First-principles data

[r2SCAN+rVV10] C19N [P-1], (021) surface: surface energy = 4.2 J/m2
[r2SCAN] orthorhombic BaSrZr2O6(100) slab [Cmmm, no. 65]: surface energy = 1.2 J/m2
[r2SCAN] rhombohedral Ti6VFe5N2(0001) slab [R-3m, no. 166]: surface energy = 2.2 J/m2
[r2SCAN] hexagonal Mn3Si (trimanganese silicide) [P6_3/mmc, no. 194], (0001) facet: surface energy = 1.6 J/m2
[r2SCAN] cubic Mn3Ge(100) slab [Pm-3n, no. 223]: surface energy = 1.4 J/m2
[r2SCAN] Th4Ir7Cu [R-3m], (0001) surface: surface energy = 1.8 J/m2
[r2SCAN+rVV10] SbAs3Te6 [P21/m], (10-3) surface: surface energy = 0.2 J/m2
[r2SCAN] monoclinic BaAg2Te2O8(001) slab [C2, no. 5] (remark: perhaps lowered by a distortion): surface energy = 0.5 J/m2
[r2SCAN] hexagonal Zn2AuInO4(11-21) slab [P6_3/mmc, no. 194] (remark: may be polar): surface energy = 1.2 J/m2
[r2SCAN] CaMnFeNbN4 [P-421m], (100) surface: surface energy = 1.5 J/m2
[r2SCAN] monoclinic Cu4PdO5(510) slab [C2/c, no. 15]: surface energy = 1.1 J/m2
[r2SCAN] orthorhombic Ag3VO4 (silver orthovanadate) [Pmn2_1, no. 31], (120) facet: surface energy = 0.4 J/m2
[r2SCAN] tetragonal Mo3Mn(113) slab [P4/mmm, no. 123] (remark: perhaps lowered by a distortion): surface energy = 2.8 J/m2
[r2SCAN] hexagonal WCo3(10-11) slab [P-6m2, no. 187]: surface energy = 2.2 J/m2
[r2SCAN+rVV10] Hg3AsSe4I [P63mc], (10-10) surface: surface energy = 0.5 J/m2
[r2SCAN+rVV10] Cs8CrO5(N3)3F [P1], (01-1) surface, no spin (remark: perhaps lowered by a distortion): surface energy = 0.3 J/m2
[r2SCAN] hexagonal Zr3TaOs3Si2(11-22) slab [P-62m, no. 189]: surface energy = 2.6 J/m2
[r2SCAN] cubic NiIr7(110) slab [Fm-3m, no. 225]: surface energy = 2.9 J/m2
[r2SCAN] Zn4Ge4SbAs7 [F-43m], (311) surface: surface energy = 0.5 J/m2
[r2SCAN+rVV10] orthorhombic Cs2FeVS4(001) slab [F222, no. 22] (remark: perhaps lowered by a distortion): surface energy = 0.2 J/m2
[r2SCAN] MnTlAs [P4/nmm], (001) surface: surface energy = 0.1 J/m2
[r2SCAN] monoclinic KBC2O6(001) slab [C2, no. 5] (remark: may be polar): surface energy = 1.6 J/m2
[r2SCAN+rVV10] wurtzite cadmium(II) telluride(21-30) slab [P6_3mc, no. 186]: surface energy = 0.3 J/m2
[r2SCAN] tetragonal Co2Si (dicobalt silicide) [I4/mcm, no. 140], (101) facet: surface energy = 2.1 J/m2
[r2SCAN] orthorhombic Ti2TcO6(011) slab [Imm2, no. 44]: surface energy = 0.8 J/m2
[r2SCAN] trigonal AlIBr2(10-10) slab [P3_112, no. 151] (remark: perhaps lowered by a distortion): surface energy = 0.1 J/m2
[r2SCAN] rhombohedral Y2Mn3Ga(02-21) slab [R-3m, no. 166]: surface energy = 1.4 J/m2
[r2SCAN] tetragonal RuRe2O6(103) slab [P4_2/mnm, no. 136]: surface energy = 1.3 J/m2
[r2SCAN+rVV10] tetragonal CsAgMoS4(110) slab [I-4, no. 82]: surface energy = 0.3 J/m2
[r2SCAN] trigonal YZnON(01-13) slab [P3m1, no. 156] (remark: may be polar): surface energy = 1.2 J/m2
[r2SCAN] tetragonal LiCoMn2S4(116) slab [I-42m, no. 121]: surface energy = 0.7 J/m2
[r2SCAN] cubic Ta4H3(110) slab [I-43d, no. 220]: surface energy = 2.1 J/m2